Simulation summary

BaCuSeF (space group P4/nmm), (101) surface, ending in Ba over CuF | r2SCAN | empty surface states below conduction bottom 0.39 eV | tensile surface stress averaged over directions 0.1 N/m
sodium manganese pyrophosphate (Na2MnP2O7) (space group P-1), (001) slab, outermost layer NaO, subsurface P | r2SCAN+U | empty surface states below conduction bottom 0.65 eV | tensile surface stress averaged over directions -0.3 N/m
MnGe(BO3)2 (space group R-3), (0001) surface, ending in half a plane of Mn over BO3 | r2SCAN+U | empty surface states below conduction bottom 1.52 eV | tensile surface stress averaged over directions -2.9 N/m
Zn3BeTe4 (space group I-42m), (001) slab, outermost layer half a layer of Zn, subsurface 2 Te | r2SCAN+rVV10 | empty surface states below conduction bottom 0.32 eV | tensile surface stress averaged over directions -0.2 N/m
PdCrSbO6 (space group P42nm), (110) surface, ending in 3 O over Pd2Cr2Sb2O6 | r2SCAN+U | empty surface states below conduction bottom 0.16 eV | tensile surface stress averaged over directions 1.6 N/m
CuTi2O2(PO4)2 (space group P2_1/c), (100) slab, outermost layer half a layer of Cu, subsurface O | r2SCAN | empty surface states below conduction bottom 0.33 eV | tensile surface stress averaged over directions 2.4 N/m
GdLuO3 (space group Pnma), (110) slab, outermost layer Gd (out of GdO), subsurface O, O (out of GdO), O, 2 Lu, O, GdO, O, O, GdO and O | r2SCAN | empty surface states below conduction bottom 1.44 eV | tensile surface stress averaged over directions -0.3 N/m
Sr2Cu2ZnO2S2 (space group I4/mmm), (101) slab, outermost layer half a layer of ZnO, subsurface S | r2SCAN | empty surface states below conduction bottom 0.16 eV | tensile surface stress averaged over directions 1.3 N/m
CdI2-type vanadium diiodide (space group P-3m1), (01-13) slab, outermost layer I, subsurface V | r2SCAN+U+rVV10 | empty surface states below conduction bottom 0.41 eV | tensile surface stress averaged over directions 0.2 N/m
mitscherlichite (K2CuCl4·2H2O), (110) slab, outermost layer half a layer of K, subsurface Cl | r2SCAN | empty surface states below conduction bottom 0.16 eV | tensile surface stress averaged over directions -0.2 N/m
Sr2NbN3 (space group C2/c), (010) slab, outermost layer 2 Sr, subsurface 2 N | r2SCAN | empty surface states below conduction bottom 1.06 eV | tensile surface stress averaged over directions 0.8 N/m
V2SiO4 (space group Pnma), (010) slab, outermost layer half a layer of V, subsurface O | r2SCAN+U | empty surface states below conduction bottom 1.33 eV | tensile surface stress averaged over directions 1.9 N/m
zinc metasilicate ilmenite, (11-23) slab, outermost layer Zn, subsurface 2 O | r2SCAN | empty surface states below conduction bottom 0.66 eV | tensile surface stress averaged over directions -0.2 N/m
MgZrNi2Bi2 (space group I-42d), (001) slab, outermost layer half a layer of Ni, subsurface MgZrBi2 | r2SCAN | empty surface states below conduction bottom 0.16 eV | tensile surface stress averaged over directions 0.2 N/m
CsTmCdTe3 (space group Cmcm), (021) slab, outermost layer half a layer of Tm, subsurface Te | r2SCAN+rVV10 (remark: 4f levels left out) | empty surface states below conduction bottom 0.18 eV | tensile surface stress averaged over directions 0.0 N/m
ScNbIr2Sb2 (space group Pmn2_1), (100) slab, outermost layer ScNbIr2Sb2, subsurface ScNbIr2Sb2 | r2SCAN | empty surface states below conduction bottom 0.49 eV | tensile surface stress averaged over directions 1.6 N/m
FeAl2O4 (space group I41/amd), (110) surface, ending in half a plane of Fe over 2 O | r2SCAN+U | empty surface states below conduction bottom 1.30 eV | tensile surface stress averaged over directions 1.8 N/m
pyroxene NaMnGe2O6, (110) slab, outermost layer O, subsurface MnO | r2SCAN+U | empty surface states below conduction bottom 0.29 eV | tensile surface stress averaged over directions 1.1 N/m
ZnScInS4 (space group Imma), (011) surface, ending in half a plane of In over Zn | r2SCAN | empty surface states below conduction bottom 1.42 eV | tensile surface stress averaged over directions -0.7 N/m
CaGeN2 (space group I-42d), (110) slab, outermost layer N, subsurface CaGe | r2SCAN | empty surface states below conduction bottom 0.89 eV | tensile surface stress averaged over directions 0.9 N/m
Ba2ScGaO5 (space group Imma), (011) surface, ending in half a plane of Sc over O | r2SCAN | empty surface states below conduction bottom 1.00 eV | tensile surface stress averaged over directions 0.0 N/m
InAlSb2 (space group R3m), (11-20) slab, outermost layer InAlSb2, subsurface InAlSb2 | r2SCAN+rVV10 | empty surface states below conduction bottom 0.18 eV | tensile surface stress averaged over directions 0.6 N/m
Ca2MgCrN4 (space group Pmn2_1), (110) slab, outermost layer Mg, subsurface CaN | r2SCAN | empty surface states below conduction bottom 0.27 eV | tensile surface stress averaged over directions 0.8 N/m
CuMg2O3 (space group C2/m), (20-1) slab, outermost layer O, subsurface Mg | r2SCAN | empty surface states below conduction bottom 0.39 eV | tensile surface stress averaged over directions 4.5 N/m